Computed values

| compound | space group | method | remark | formation energy [eV per atom] |
|---|---|---|---|---|
| KTl<sub>2</sub>InF<sub>4</sub> | Pm | PBEsol+D3 | - | -2.14 |
| BaRuNiGe<sub>2</sub> | I-4m2 | HSE | - | -0.53 |
| Ag<sub>2</sub>HgPbS<sub>2</sub>Te<sub>2</sub> | Fmm2 | SOGGA | - | -0.03 |
| Cs<sub>3</sub>Ag<sub>2</sub>Br | P4/mmm | SCAN | doubtful: it includes the strain energy of another functional's geometry | -0.64 |